Calculations on ZrTaTi6Si8 in Pmm2 with DFT (PBEsol) yield a formation energy from the elements of -0.57 eV atom⁻¹.
Calculations on C15 Al$_{2}$Y (+1.5% biaxial strain in the (001) plane) with DFT (PBEsol) yield a D(E) averaged from about 0.2 eV below to about 0.2 eV above E$_{F}$ of 0.596 states/eV per atom, an energy relative to the unstrained structure of 5.233 meV atom⁻¹ and a direction-averaged in-plane stress σ$_{ip}$ (positive for tension) of 2.872 GPa.
With DFT (PBE), we obtain for MnFe2Pt in Pmm2 (+3% biaxial strain in the (100) plane) a net spin moment of 2.35 μB per atom.
With MACE-MPA-0 (machine-learned potential), we obtain for cubic CdSe in F$\bar{4}$3m a modulus of rigidity (Hill average) of 12.49 GPa, an E$_{VRH}$ of 33.83 GPa, an elastic tensor component C$_{11}$ of 47.66 GPa, an elastic tensor component C$_{12}$ of 34.29 GPa and an elastic tensor component C$_{44}$ of 18.96 GPa. Experiment gives CdSe (F-43m) a Young's modulus of 53 GPa (film, on GaSb (211)B substrate, nanoindentation). Experiment gives CdSe (P63mc) a shear modulus of 15.3 GPa.
Calculations on Tl2SnPbI6 in P4/m with PET-OMAD-S (machine-learned potential) (remark: without LO-TO splitting) yield a maximum zone-center phonon frequency (no LO-TO splitting) of 109 cm^-1.
With vdW-DF2, we obtain for Co$_{2}$Fe in R3m (+1.5% biaxial strain in the (10-10) plane) a net spin moment of 1.93 μB per atom.
With r2SCAN meta-GGA, we obtain for Mg3Hf2O7 in Cmc21 (remark: doubtful: it includes the strain energy of another functional's geometry) a formation energy from the elements of -3.38 eV atom⁻¹.
Calculations on Al$_{3}$YSc$_{2}$O$_{9}$ in Cmmm (at 4 GPa) with SevenNet-0 (machine-learned potential) yield an average volume per atom of 9.9 Å3/atom.
Calculations on BaSrTi2O6 in P4/mmm with rigid-ion Morse (force field) (remark: without LO-TO splitting) yield a maximum zone-center phonon frequency (no LO-TO splitting) of 714 cm^-1.
Calculations on a sheet of Hf$_{3}$Se$_{5}$Te (-1.6% uniaxial strain along a shortest lattice vector) with GLLB-SC yield a calculated VBM–CBM gap of 0.90 eV.
With DFT (PBE), we obtain for ScAlN2 in Pna21 (remark: doubtful) a relative energy vs. the P$\bar{3}$m1 polymorph of -18.55 meV atom⁻¹.
With DFT (PBE), we obtain for a sheet of Nb3S5Se a D(E) averaged from about 0.2 eV below to about 0.2 eV above E$_{F}$ of 0.774 states/eV per atom.
Calculations on GaInSc$_{2}$Y$_{4}$N$_{8}$ in Cm (-3.6% biaxial strain in the (001) plane) with DFT (PBEsol) yield a lattice constant a of 20.99 Å, a unit-cell edge length b of 3.185 Å, a lattice parameter c of 5.869 Å, a ρ of 6.321 g/cm^3, a mean nearest-neighbour distance of 2.230 Å and a minimum distance from Ga to its nearest neighbors of 2.150 Å.
Calculations on SnMg$_{2}$SiO$_{6}$ in R3 with MACE-MPA-0 (machine-learned potential) yield an average volume per atom of 10.4 Å3/atom.
Calculations on β-MoSi$_{2}$ in P6$_{2}$22 with HSE06 hybrid DFT yield a calculated VBM–CBM gap of 0.57 eV.
With PBE+D3, we obtain for GaAlP2 in P3m1 (-0.75% uniaxial strain along [11-20]) a hole effective mass (harmonic mean over directions) of 0.316 m_0, an energy relative to the unstrained structure of 0.474 meV atom⁻¹ and a uniaxial stress (+ tensile, − compressive) of -0.975 GPa.
Calculations on PbTe in P6$_{3}$/mmc with PBEsol0 yield a calculated smallest direct gap of 2.091 eV. As measured, PbTe (rocksalt, Fm-3m) has a smallest direct gap of 0.32 eV (300 K).
With rSCAN, we obtain for AlCd in R$\bar{3}$m (remark: doubtful: it includes the strain energy of another functional's geometry) a relative energy vs. the Fd$\bar{3}$m polymorph of -113.7 meV atom⁻¹.
Calculations on TaSbO$_{5}$ in P2/m with r2SCAN meta-GGA yield a hole effective mass (harmonic mean over directions) of 1.583 m_0.
With PBE+U, we obtain for YBi3Cr4O14 in R-3m an average volume per atom of 12.1 Å3/atom.
With MACE-MPA-0 (machine-learned potential), we obtain for H$_{2}$FeSeO$_{5}$ in C2/c an average volume per atom of 11.7 Å3/atom.
Calculations on RuSi in P6$_{3}$/mmc (started as wurtzite) with DFT (PBE) yield a formation energy from the elements of -0.03 eV atom⁻¹. Experiment gives RuSi (phase not stated) a formation enthalpy of -84.5 kJ/mol (298 K).
Calculations on Hf$_{2}$Si$_{2}$PI in P4mm with r2SCAN meta-GGA yield an average volume per atom of 20.1 Å3/atom.
With PBEsol+D3(BJ), we obtain for BAs in P6$_{3}$mc (on the lattice of BP) a calculated smallest direct gap of 2.761 eV. Experiment gives unstrained BAs (F-43m) a smallest direct gap of 4.12 eV (298 K, ellipsometry).